DFT results

transition-state theory on r²SCAN+rVV10 gives the reaction Ru(acac)2(CO)2 → C12H13O6Ru* + H* (by C-H scission, with the H going to the surface's N; Ru(acac)2(CO)2 = bis(acetylacetonato)dicarbonylruthenium) at a full inhibitor layer of butanethiol (bound by BuSH → C4H9S* + ½ H2; 5.6 per nm²), less one molecule per cell, on bare TiN(100) slab (1.78 nm² cell, gas at 10 Pa) (remark: not checked against measurements; from a constrained structure, not a true saddle; its electronic state is in doubt; the final products' energy is unknown; the reference layer relaxed to a lower form; with estimated vibrations) a log10(net TOF / s⁻¹) at 150 °C, without competing reactions of -53.0, a log10(net TOF / s⁻¹) at 250 °C, without competing reactions of -43.9 and a log10(net TOF / s⁻¹) at 350 °C, without competing reactions of -37.7.
transition-state theory on rev-vdW-DF2//r²SCAN+rVV10 gives the reaction Cu(hfac)2 → Cu(hfac)* + hfac* (Cu(hfac)2 = bis(hexafluoroacetylacetonato)copper) at a full inhibitor layer of aniline (bound by aniline → C6H6N* + ½ H2; 5.4 per nm²), less one molecule per cell, on pristine Cu(111) (1.48 nm² cell, gas at 10 Pa) (remark: not checked against measurements; a lower path may exist; crowded by its periodic images; from a constrained structure, not a true saddle; other bonds change too; the final products' energy is unknown; with estimated vibrations) a log10(net TOF / s⁻¹) at 150 °C, without competing reactions of -55.2, a log10(net TOF / s⁻¹) at 250 °C, without competing reactions of -44.9 and a log10(net TOF / s⁻¹) at 350 °C, without competing reactions of -37.8.
transition-state theory on ωB97M-V//r²SCAN+rVV10 predicts that the reaction [C6H6N]* + InMe3 → Me* + [C6H6N]InMe2 (InMe3 = trimethylindium) at a full inhibitor layer of aniline (bound by aniline + OH* → C6H6N* + H2O; 4.2 per nm²), less one molecule per cell, on amorphous HfO2 with 6.7 OH per nm² (1.19 nm² cell, gas at 10 Pa) (remark: not checked against measurements; from a constrained structure, not a true saddle; one patch of a glass that a learned potential made; the products lie above the transition state; with estimated vibrations) has a log10(net TOF / s⁻¹) at 150 °C, without competing reactions of -7.6, a log10(net TOF / s⁻¹) at 250 °C, without competing reactions of -5.2 and a log10(net TOF / s⁻¹) at 350 °C, without competing reactions of -3.8.
transition-state theory on rev-vdW-DF2//r²SCAN+rVV10 predicts that the reaction C3H7O* + H2O → iPrOH + OH* at a full inhibitor layer of isopropanol (bound by iPrOH → C3H7O* + ½ H2; 3.8 per nm²) on pristine Ru(0001) (1.57 nm² cell, gas at 10 Pa) (remark: r2SCAN+rVV10 missed its lab check on layers' densities and losses; a lower path may exist; a structure isn't fully relaxed; includes a rearrangement of the surface; the loss may only thin the layer) has a log10(net TOF / s⁻¹) at 150 °C, without competing reactions of -1.2, a log10(net TOF / s⁻¹) at 250 °C, without competing reactions of -0.8, a log10(net TOF / s⁻¹) at 350 °C, without competing reactions of -0.5 and a log10(net TOF / s⁻¹) at 450 °C, without competing reactions of -0.3.